First-principles data

crystal  space group  system  method  remark  ionization potential (IP) [eV]
BiInSb2Te6  Pm  sheet, 2 layers  LDA  doubtful  4.93
HfGeO4  P4/nbm  (100) surface, 10.2 Å film  r2SCAN  -  7.82
Mg6SSe5(010)  C2/m  film 11.5 angstroms in thickness  HSEsol  -  5.61
WSTe  -  atomically thin sheet  r2SCAN  -  5.13